Simulation summary

* chalcopyrite-type NaPN₂, +1.5% biaxial strain in the (001) plane: DFT (PBEsol) out-of-plane strain ε_⊥ for the (001) orientation -1.777 %
* TiSi₂C₃ in I4̄m2, +1% biaxial strain in the (001) plane: DFT (PBEsol) out-of-plane strain ε_⊥ for the (001) orientation -0.868 %
* Ca2ZnN2 in I4/mmm, -0.8% biaxial strain in the (001) plane: DFT (PBEsol) out-of-plane strain ε_⊥ for the (001) orientation 0.304 %
* beta-tin in I4₁/amd, +1.6% biaxial strain in the (001) plane: DFT (PBEsol) out-of-plane strain ε_⊥ for the (001) orientation -1.638 %
* rutile iridium dioxide, -1.2% biaxial strain in the (001) plane: DFT (PBEsol) out-of-plane strain ε_⊥ for the (001) orientation 0.769 %
* InSc₂N₃ in I4/mmm, +1.5% biaxial strain in the (001) plane: DFT (PBEsol) out-of-plane strain ε_⊥ for the (001) orientation -1.054 %
* ZnMg₃O₄ in I4/mmm, +2.4% biaxial strain in the (001) plane: DFT (PBEsol) out-of-plane strain ε_⊥ for the (001) orientation -1.738 %
* AlGaSb₂ in P4̄m2, +1.2% biaxial strain in the (001) plane: DFT (r2SCAN) out-of-plane strain ε_⊥ for the (001) orientation -1.120 %
* PbTiO3 in P4mm, +3% biaxial strain in the (001) plane: DFT (PBEsol) out-of-plane strain ε_⊥ for the (001) orientation -5.212 %
* AlScN₂ in P4/nmm, +0.8% biaxial strain in the (001) plane: DFT (r2SCAN) out-of-plane strain ε_⊥ for the (001) orientation -0.515 %
* rutile-type zinc difluoride, +2% biaxial strain in the (001) plane: DFT (PBEsol) out-of-plane strain ε_⊥ for the (001) orientation -1.778 %
* ZnSr₂N₂ in I4/mmm, +0.75% biaxial strain in the (001) plane: DFT (PBEsol) out-of-plane strain ε_⊥ for the (001) orientation -0.312 %
* cassiterite (stannic oxide), +1.5% biaxial strain in the (001) plane: DFT (PBEsol) out-of-plane strain ε_⊥ for the (001) orientation -0.999 %
* CdTi in P4/nmm, +3% biaxial strain in the (001) plane: DFT (PBEsol) out-of-plane strain ε_⊥ for the (001) orientation -3.500 %
* B₃N₂As in I4̄m2, -1.6% biaxial strain in the (001) plane: DFT (PBEsol) out-of-plane strain ε_⊥ for the (001) orientation 0.801 %
* B11 CuTi, +3% biaxial strain in the (001) plane: DFT (PBEsol) out-of-plane strain ε_⊥ for the (001) orientation -2.942 %